First-principles data

Within HSE06, monoclinic Sr2GaIrO6 in P21/c is found to have a theoretical band gap of 1.36 eV.

Within r2SCAN, PbRhPuO6 in P-31c is found to have a volume of 14.7 Å³ per atom.

Within r2SCAN, tetragonal Ti3FeNi2 in P4/mmm is found to have a mean spins with what they induce (Fe) of 0.75 μB.

rhombohedral SrCaAg2Br6 in R3 was studied in r2SCAN+rVV10, where its mean Bader charge (Ag) equals 0.52 e, its mean Bader charge (Sr) equals 1.60 e, its mean Bader charge (Ca) equals 1.57 e and its mean Bader charge (Br) equals -0.70 e.

triclinic C18H13BF2N2O3 in P-1 was studied in r2SCAN+rVV10, where its mean Bader charge (C) equals 0.26 e, its mean Bader charge (H) equals 0.09 e, its mean Bader charge (B) equals 2.43 e, its mean Bader charge (O) equals -1.16 e, its mean Bader charge (N) equals -1.52 e and its mean Bader charge (F) equals -0.86 e.

Within r2SCAN+U, rhombohedral Ra4CeMn3O12 in R-3m is found to have a hole mass (in the ab plane) of 3.7 m_e and a hole mass (along c) of 9.1 m_e.

Within r2SCAN, orthorhombic Sc4ON in Imma (remark: metallic, and in good metals electrons carry most of the heat) is found to have a bulk over shear modulus of 1.83, a longitudinal sound speed of 7.21 km/s, a transverse sound speed of 4.05 km/s, a mean sound speed of 4.51 km/s, a Debye temperature of 537 K and a minimum lattice thermal conductivity of 1.4 W/(m K).

Within HSE06, monoclinic MnAsO2At in P21/m is found to have a theoretical band gap of 2.74 eV.